Simulation summary

Q: What does LAK on r2SCAN geometries give for a Ga atom (bonded to 4 O at 1.84 to 1.91 Å) in a-InGaZnO₄ at a low density of 4.75 g/cm³ (no defects, quench #3) (remark: such values missed their lab check; a learned potential made the glass)?
A: The NQCC C_Q for Ga-71 is 20.9 MHz.